Simulation summary

| Crystal | Symmetry | Theory | Mean atomic volume [Å³/atom] |
|---|---|---|---|
| 1T-HfTe2 | P-3m1 | r²SCAN+rVV10 | 31 |